First-principles data

Formula & Space group & Theory & Ga 4p PDOS per atom integrated over occupied states & Mean energy of the filled gallium 4p states measured from the Fermi level [eV] \\
\hline
CuGa$_3$Ir & C2/m & r2SCAN meta-GGA & 2.2 & -4.16 \\